gaseous Ir(CH3NC(CH2)NCH3)(CO)2 | ωB97X-D3(BJ) | total dipole moment 4.69 D
gaseous In2(NHtBu)2(NMe2)4, from the crystal with space group P21/c, 2 formula units per primitive cell, hypothetical packing copied from the Al analogue | rev-vdW-DF2 | permanent dipole moment 0.00 D | average In–N bond length 2.157 Å
gaseous Mo(SiHCl2)Cp(CO)3 | ωB97X-D3(BJ) | total dipole moment 4.82 D
gaseous Rh(SiCl3)(PF3)2 | ωB97X-D3(BJ) | total dipole moment 0.64 D
gaseous ScCp2H, name: bis(cyclopentadienyl)hydridoscandium | ωB97M-V without VV10//ωB97X-D3(BJ) | permanent dipole moment 2.00 D
gaseous Co(C12H28NP2Se2)2 (C12H28NP2Se2 has SMILES CC(C)P(=[Se])(N=P([Se-])(C(C)C)C(C)C)C(C)C), from the crystal with space group P-1, 2 formula units per primitive cell | rev-vdW-DF2 | permanent dipole moment 0.28 D | average Co–Se bond length 2.392 Å
gaseous SiBr3OC(CH3)(O) | ωB97X-D3(BJ) | total dipole moment 2.48 D
gaseous IrH2(CH3)(PF3)3 | ωB97X-D3(BJ) | total dipole moment 0.91 D
gaseous Mo(CH2CHCHCH2)2(SiH3)2 | ωB97X-D3(BJ) (remark: a species has a lower, rearranged form) | total dipole moment 2.37 D
gaseous Sc(tBu)Cl2, name: (tert-butyl)dichloroscandium | ωB97M-V without VV10//ωB97X-D3(BJ) | permanent dipole moment 3.34 D
gaseous InC10H21N2, the monomer of In2(C8H15N2)2(Me)4 (C8H15N2 has SMILES CC(C)(C)N=C1CCC[N-]1), from the crystal with space group P21/c, 4 formula units per primitive cell, hypothetical packing copied from the Al analogue | rev-vdW-DF2 | permanent dipole moment 1.78 D
gaseous ScH(iPr)2, name: hydridodiisopropylscandium | ωB97M-V without VV10//ωB97X-D3(BJ) | permanent dipole moment 1.85 D